ilmenite NaBiO3; HSE06; theoretical minimum direct band gap 2.78 eV